Simulation summary

| crystal | symmetry | theory | result |
|---|---|---|---|
| quadruple perovskite Cr4Cu3CeO12 | - | r2SCAN+U | bulk over shear modulus 1.97; longitudinal sound speed 7.83 km/s; transverse sound speed 4.31 km/s; mean sound speed 4.80 km/s; Debye temperature 670 K; minimum lattice thermal conductivity 2.0 W/(m K) |
| AlPd4Y2Si3 | P-4m2 | r2SCAN | absorption of a small sphere in water (400 to 700 nm) 26 μm²/μm³; absorption of a small sphere in water (700 to 1350 nm) 6.8 μm²/μm³ |
| NiGa5 | I4/mcm | r2SCAN | interband ε2 (0.5 eV) 40; interband ε2 (0.75 eV) 70; interband ε2 (1 eV) 61; interband ε2 (1.25 eV) 57; interband ε2 (1.5 eV) 66; interband ε2 (2 eV) 52 |
| RuTi2Hf | P4/mmm | r2SCAN | resistivity times mean free path along worst axis 14.2 ×10⁻¹⁶ Ω m² |
| Ba3MnGe2O8 | P-3m1 | r2SCAN+U | Curie Weiss temperature -19 K |
| V2CoGe | P21/m | r2SCAN | states at the Fermi level 0.68 per eV per atom |
| SnIrRhZr | I-4m2 | r2SCAN | colour CIELAB (L*) 78; colour CIELAB (a*) 2; colour CIELAB (b*) -3; colour CIELAB (C*) 4 |
| Nb3Fe8Cu | R3m | r2SCAN | log moment slope with log volume 1.52; hydrostatic bulk modulus 159 GPa |
| Eu2(CN2)F2 | P-3m1 | r2SCAN+U | mean spins with what they induce (Eu) 6.99 μB |
| Au2SmSi2 | I4/mmm | r2SCAN | volume 18.7 Å³/atom |
| Na6Po2O | P-3m1 | r2SCAN shifted to the HSE06 gap + spin-orbit coupling | refractive index at long wavelengths 2.38; electronic permittivity 5.68; refractive index at 589 nm 2.53; birefringence at long wavelengths 0.044; birefringence at 589 nm 0.076; onset of direct absorption at 1 per μm 1.15 eV |
| Ag2YGeSe4 | Cm | r2SCAN | absorption of a small sphere in water (400 to 700 nm) 6.6 μm²/μm³; absorption of a small sphere in water (700 to 1350 nm) 11 μm²/μm³ |
| magnesium indium telluride (MgIn2Te4) | R-3m | r2SCAN+rVV10 | quadrupole coupling size (In) 171 MHz; highest NQR line (In) 28.5 MHz |
| C10H18N2O7Zn | P-1 | r2SCAN+rVV10 | hole mass (at 11° from the normal to the ac plane) 7.4 m_e; hole mass (at 20° from a) 14 m_e; hole mass (at 20° from c) 39 m_e |
| Ti2TlCl6 | C2/m | r2SCAN+U+rVV10 | magnetisation 0.14 T |
| RhCsTeO6 | P312 | r2SCAN | energy of formation -1.12 eV/atom |